[r2SCAN+rVV10] MoO₂Cl₂ on the fluorinated β-Ga₂O₃(010) surface carrying 2.9 terminal and 8.7 bridging F atoms per nm², molecular adsorption, coverage 0.73 nm⁻² (remark: the surface is metastable, as it has a lower form): net QTAIM charge of the adsorbate = 0.10 e, ΔE_vac on adsorption = -0.43 eV
[r2SCAN+rVV10] tetragonal (P42/nmc) Hf0.5Zr0.5O2 with Ti on 12.5% of the cation sites, clamped to the polar phase's (001) plane at +2% biaxial strain, in its own lowest orientation, one quasi-random Hf14Zr14Ti4O64 cell (remark: not checked against measurements; the tetragonal cell is distorted, and is tetragonal only on average): ⟨ε_∞⟩ = 4.98
[r2SCAN+rVV10] 180° domain wall on the (11-20) plane in wurtzite Al₀.₉₁₇B₀.₀₈₃N, armchair inversion domain boundary, single random configuration of 240 sites (remark: not checked against measurements): domain wall formation energy per unit area = 312 mJ/m², average domain wall migration barrier per unit area for a one-step advance of a flat wall = 273 mJ/m²
[rev-vdW-DF2] pristine Mo(110), ordered monolayer of the carboxylic acid C13H26O2 (R-COOH → RCOO* + ½ H2, R = dodecyl), molecules packed at 4.77 per nm², 1 to a cell (remark: this kind of calculation missed its lab check; such changes were mostly too negative; a carboxylate has bent over, and binds through its carbon too): WF shift vs. uncoated substrate = -0.91 eV
[LC-ωPBE-D3(BJ)/SMD//B3LYP-D4] the aqueous cleavage of the Si-H bond of SiH(SiH3)2-H (a cluster model of silicon) by water, 3 further explicit waters, in pure water, an alternative to the lowest path found, direct path with no adduct (remark: this method missed its lab check): largest free energy barrier at 25 °C measured from the reactants or any preceding minimum = 127.0 kJ/mol
[r2SCAN] twofold-coordinated N with a dangling bond (bonded to two Si) near the Si₃N₄/Si(001) interface, depth in a-Si₃N₄ = 4.4 Å, relative to interface 1 (remark: one site in one model; shallow levels aren't counted): defect charge stable across the Si bandgap = -1 e
[scalar-relativistic PBE0] an isolated pair of neutral Zn and Br atoms, lowest electronic state found, head-on collision, by centre-of-mass energy (remark: not checked against measurements): r_min at 1 eV = 1.778 Å, r_min at 3 eV = 1.683 Å, r_min at 10 eV = 1.503 Å, r_min at 30 eV = 1.282 Å, r_min at 100 eV = 1.019 Å, r_min at 300 eV = 0.803 Å
[HISS] interstitial oxygen in amorphous gallium zinc oxide (Ga:Zn = 1:2), local structure when q = 0: peroxide unit, one O bound to Ga/Zn at 1.90/2.08 Å, the other to Zn/Zn at 1.92/1.98 Å (remark: a learned potential made the glass; not checked against measurements, and a related check on crystals missed; a single hole may be bound too weakly; one site in one model; a lower form of another sort isn't counted): U_eff = -1.28 eV
[PBEsol] Gd-substituted m-phase Hf₀.₅Zr₀.₅O₂ (P21/c) with a Gd cation fraction of 12.5% and a compensating O-vacancy fraction of 3.12%, in-plane cell vectors of the polar phase's (001) plane scaled by -2% biaxial strain, own orientation of lowest energy, one special quasi-random Hf₁₄Zr₁₄Gd₄O₆₂ cell (remark: not checked against measurements): smallest of the three pseudocubic lattice parameters = 4.979 Å, intermediate axis length of the pseudocubic unit cell = 5.152 Å, longest pseudocubic lattice parameter = 5.404 Å
[ωB97M-V without VV10//ωB97X-D3(BJ)] gaseous SnMe3(iPr), name: isopropyltrimethyltin: molecular dipole moment = 0.17 D
[HSE06] β-Si₃N₄, pair made of a substitutional P impurity at the Si site and an interstitial H atom (P_{Si}–Hᵢ), charge +1, spin 1/2, about C1 symmetry, nucleus: Si with 4 N at 1.73 to 1.74 Å, 2.66 Å from the atom with the most spin (remark: this charge is never the stable one; the isotropic part lacks core polarization): ²⁹Si A-tensor principal component of least magnitude = -2.15 MHz, ²⁹Si hyperfine parameter A_2 (principal values ordered by magnitude) = -2.31 MHz, ²⁹Si A-tensor eigenvalue of greatest magnitude = -3.73 MHz
[rev-vdW-DF2//r2SCAN+rVV10] H-terminated Si(100)-(2×1) with one H per dimer atom, reaction Si-H* + SiMe3(OEt) → Si-SiMe3* + EtOH (ligand exchange on a hydrogen-ended surface), 1.18 nm² supercell (remark: not checked against measurements): E_a (relative to the adsorbed state) = 1.89 eV, ΔE‡ measured from the infinitely separated reactants = 1.49 eV, reverse activation energy from the adsorbed products = 1.21 eV, overall energy barrier including desorption (largest rise from any state to a later one) = 1.89 eV
[HSE06-D3(BJ)//r2SCAN+rVV10] a-TiO₂ (4.1 OH/nm²), reaction C4H9S* + H* → BuSH at a full inhibitor layer of butanethiol (bound by BuSH + OH* → C4H9S* + H2O; 2.7 per nm²), surface cell area 1.46 nm² (remark: r2SCAN+rVV10 missed its lab check on layers' densities and losses; a higher saddle may lie on the way; one patch of a glass that a learned potential made; the reference surface relaxed to a lower form): activation energy (E_act) = 0.93 eV
[rev-vdW-DF2] nitrogen interstitial in the subsurface region of Ta(110), 1.6 N nm⁻², minimum-energy site for 2.15 Å ≤ depth ≤ 4.3 Å: max. host atom displacement = 0.47 Å, host-lattice strain energy = 0.99 eV
[RPBE] interstitial H at the Si-terminated NiSi₂(111)/Ta-terminated WC-type TaN(0001) coincidence interface, Γ = 1/0.88 atoms/nm², 7:12 interface supercell, twisted by 10.9°, TaN lattice strained -1% and -1% (remark: not checked against measurements; an idealized interface, with no sites tried inside the TaN): interstitial segregation energy from bulk NiSi₂ at the lowest-energy segregation site (negative if exothermic) = -1.75 eV
[r2SCAN on r2SCAN+rVV10 geometries] a-SiCN:H with 21 at.% H (modeled as Si₄₆N₃₂C₂₆H₂₈), reaction Si-H + H2O → Si-OH + H2 of one molecule with one Si-H bond, min. found across such bonds (remark: barely checked against measurements; the glass is a bond-switching model; this glass's gap and easiest reactions may be those of defects; probably about 0.2 eV too low, to judge by coupled cluster on molecules): ΔE‡ (relative to the separated gas molecule and glass) = 0.98 eV
[PBEsol at r2SCAN's lattice] wurtzite AlN (P6₃mc), pair made of a substitutional O impurity at the N site and an interstitial H atom (O_{N}–Hᵢ), charge 0, Cs symmetry, local vibrational mode: the 3rd highest of 3: mode frequency (harmonic) = 1243 cm⁻¹
[PBEsol + Boltzmann transport with a constant relaxation time] YAu (Cmcm), r²SCAN meta-GGA geometry, axes labelled b, c, a from longest to shortest (remark: the same calculation in r2SCAN missed its lab check on Hall coefficients for a constant mean free path; the mean Hall coefficient's sign depends on the scattering that is assumed): low-field Hall coefficient R_0 for H ∥ a at T = 295 K = -5.81 ×10⁻¹⁰ m³/C, ordinary Hall coefficient for B ∥ b and ω_cτ ≪ 1 at 295 K (R_H < 0 for electrons) = 0.147 ×10⁻¹⁰ m³/C, initial slope dρ_H/dB of the ordinary Hall resistivity at 295 K for B ∥ c (negative if electron-like) = 4.54 ×10⁻¹⁰ m³/C, orientation-averaged normal Hall coefficient at 295 K (low field, negative for n-type conduction) = -0.374 ×10⁻¹⁰ m³/C
[r2SCAN-D4//ωB97X-D3(BJ)] gas-phase dissociative electron attachment e⁻ + Ge(hmds) → Ge + hmds⁻, hmds: bis(trimethylsilyl)amido (remark: not checked against measurements; an atom's spin-orbit lowering may be too small): reaction threshold energy from thermochemistry at 0 K = 1.22 eV
[PBEsol (partly with r2SCAN force constants) + T-matrix and Boltzmann transport] zinc-blende GaAs (F-43m), C on Ga's site, charge -1, no free-carrier scattering (remark: the same calculation in r2SCAN missed its lab check on dopants that give free carriers; the defect's scattering is probably a little low; from a small supercell, whose images affect the defect strongly; the force constants are rough): lattice heat conductivity for 1 × 10¹⁷ defects per cubic centimetre at room temperature = 35.9 W/(m·K), 300 K lattice thermal conductivity at a defect density of 1E18 cm-3 = 35.7 W/(m·K), lattice thermal conductivity at room temperature for a defect concentration of 1 × 10¹⁹ cm⁻³ = 33.5 W/(m·K), κ_latt(300 K) at a defect concentration of 1×10²⁰ cm⁻³ = 23.0 W/(m·K), lattice thermal conductivity (LTC) with 1 × 10^21 defects/cm^3 at room temperature = 9.39 W/(m·K)
[r2SCAN on r2SCAN+rVV10 geometries] hydroxyl-terminated monoclinic ZrO₂ (-111) (terminal OH: 2.3 nm⁻², bridging OH: 2.3 nm⁻², H₂O: 2.3 nm⁻²), surface O atom (bonded to 3 Zr; 2.3 Å below the surface's top heavy atom; one of 6 alike): Q_Bader of O (ground state) = -1.29 e, net Bader charge of the core-ionized oxygen atom, core-hole charge included = -0.80 e, CLS_max − CLS_min for O 1s over like atoms (initial state) = 0.30 eV
[PBEsol + transition-state theory with r2SCAN vibrations] Ru₂Si (Pnma), 0.2 at.% Si-rich (remark: the same calculation in r2SCAN missed its lab check on diffusion in compounds; a lower path may exist): diffusion activation energy Q of Ru along [010] for net transport, not tracer diffusion, at 300 °C = 2.72 eV, log10 of the mass-transport (non-tracer) diffusion coefficient of Ru along the b axis in cm²/s at 100 °C = -39.3, log10 of the mass-transport (non-tracer) diffusion coefficient of Ru along the b axis in cm²/s at 300 °C = -27.2, log10 of the mass-transport (non-tracer) diffusion coefficient of Ru along the b axis in cm²/s at 400 °C = -23.5
[r2SCAN with HSE06 band edges] zinc-blende GeSi, interstitial Ru atom (Ruᵢ) (remark: a lower state may be missing; less sure for a partly filled d or f shell): (+/0) defect level above the top of the valence band = 0.16 eV, (+/0) defect level below the bottom of the conduction band = 0.94 eV
[rev-vdW-DF2//r2SCAN+rVV10] bare Ru(0001), reaction MoF6 → MoF5* + F*, 1.01 nm² cell (remark: not checked against measurements): energy of the adsorbed products relative to the separated reactants, with surface annealing = -2.03 eV
[r2SCAN + harmonic transition-state theory] a C dangling bond (backed by three Si) near the interface of SiO2 on the polar faces of 4H-SiC (model 4), 0.8 Å into the 4H-SiC from interface 2, the C face, (000-1), of 4H-SiC against SiO2, total charge 0, reaction: C• + H2 → C-H + H (remark: one path at one site in one model; only H's modes are counted; no tunnelling; the same calculation in HSE06 missed its lab check): forward H/D kinetic isotope effect at 125 °C = 4.3, forward H/D kinetic isotope effect at 400 °C = 2.8, ratio of reverse rate constants for H and D, k_r(H)/k_r(D), at 125 °C = 2.5, ratio of reverse rate constants for H and D, k_r(H)/k_r(D), at 400 °C = 2.0
[r2SCAN] B2 PdIn, crystal structure from r2SCAN: ⟨v_F⟩ = 11.8 ×10⁵ m/s
[RPBE + Boltzmann transport with electron-phonon scattering] tetragonal PdO (remark: the same calculation in r2SCAN missed its lab check; it has a gap, or nearly one, in some functional, so may be no metal): phonon-limited electrical resistivity along a at 295 K = 21.1 μΩ cm, ρ_ph along the c axis at 295 K = 46.6 μΩ cm, resistivity due to phonon scattering at T = 295 K (1/σ_avg, with σ averaged over directions) = 25.8 μΩ cm, electron mean free path at 295 K, ρλ/ρ_ph = 16.5 nm
[r2SCAN+rVV10] P4mm PbTiO₃(001) ferroelectric capacitor with SrO-terminated SrRuO₃(001) top and bottom electrodes in short circuit, 17 cation planes thick, ending in TiO2, cubic perovskite SrRuO3 strained to fit the film, abrupt single-domain model, with Hf in place of all the outermost cations at its top interface, polarized toward the top interface, planes counted from the interface that the polarization points away from (remark: not checked against measurements): cation ⟨q_Bader⟩ in cation layer 13 = 2.31 e, cation ⟨q_Bader⟩ in cation layer 14 = 1.44 e, cation ⟨q_Bader⟩ in cation layer 15 = 2.31 e, cation ⟨q_Bader⟩ in cation layer 16 = 1.44 e, cation ⟨q_Bader⟩ in cation layer 17 = 2.56 e
[r2SCAN] Te at the fcc Ag Σ9 (221)[1-10] symmetric tilt GB, one Ag atom replaced by solute per 0.76 nm² of GB, 3.9 Å from the boundary plane (remark: this method missed its lab check): E_seg vs. substitutional solute in bulk Ag (E_seg < 0: segregation favored) = 0.05 eV
[scalar-relativistic CCSD(T)] free pair of neutral silicon and palladium atoms, zero of energy at infinitely separated atoms, lowest electronic state obtained (remark: not checked against measurements; less sure, as one determinant describes the pair poorly): pair interaction energy at an interatomic distance of 0.8 Å = 261.9 eV
[RPBE on r2SCAN geometries] WSi2 (I4/mmm), N on Si's site at the stacking fault on (110), with a shift of 1/4[1-11] (remark: not checked against measurements; a lower structure may be missing): ΔE_seg (site adjacent to the fault plane, nearest position, negative = segregation favored) = -0.747 eV
[r2SCAN+rVV10] atomic Cl adsorbed on hydroxylated hexagonal La2O3(0001), with 10.0 OH per nm², coverage of 0.83 nm⁻² (remark: one of several forms of this termination; the surface is metastable, as it has a lower form): substrate deformation energy E_def,sub = 1.78 eV, interaction energy between the distorted adsorbate and distorted surface = -4.25 eV, non-local dispersion part of the adsorption energy = -0.15 eV, ΔZPE of adsorption = 0.02 eV, maximum adsorbate vibrational wavenumber (harmonic approximation) = 185 cm⁻¹